Computed values

Crystal & Symmetry & Functional & Result \\
\hline
MgCuGa2 & Cmcm & r2SCAN & N_3d(EF) of Cu in states/(eV·Cu atom) 0.049; N_4s(EF) of Ga in states/(eV·Ga atom) 0.055; N_4p(EF) of Ga in states/(eV·Ga atom) 0.22 \\
tetragonal Pt3Al & P4/mbm, No. 127 & r2SCAN & N_5d(EF) of Pt in states/(eV·Pt atom) 0.59; N_3p(EF) of Al in states/(eV·Al atom) 0.083 \\